First-principles data

## single Ti adatom on 3%-biaxially-tensile-strained monolayer WSe2
DFT-PBEsol results
remark: the same calculation in r2SCAN+rVV10 missed its lab check on metal adatoms; a closer site of lower spin may have been missed
adsorption energy from the free atom (negative if bound): -2.243 eV

## gaseous Mg(EtCp)(NH2), name: amido(ethylcyclopentadienyl)magnesium
G0W0@ωB97X-D3(BJ)//ωB97X-D3(BJ) results
remark: not checked against measurements
binding energy of occupied level 20 (counted from the highest, with levels of like energy grouped): 26.9 eV

## GaN, arsenic replacing nitrogen adjacent to a fluorine interstitial (As_N–F_i), charge 0, spin 1/2, about Cs symmetry, nucleus: N with 4 Ga at 1.92 to 1.98 Å, 3.17 Å from the atom with the most spin
PBEsol on HSE06 geometries results
remark: this charge is never the stable one
isotropic ¹⁴N hyperfine coupling a: 13.3 MHz
axial ¹⁴N hyperfine coupling b (A∥ = a + 2b): 5.09 MHz
quadrupole coupling eQVzz/h of ¹⁴N: 0.44 MHz
net spin on the atom (in its Voronoi cell): 0.101 electrons

## the reactant complex of the gas-phase ligand exchange RhF6 + SiCl4 → RhClF5 + SiCl3F, quartet
ωB97M-V//ωB97X-D3(BJ) results
remark: not checked against measurements
enthalpy at 298 K relative to the separated reactants: -69.0 kJ/mol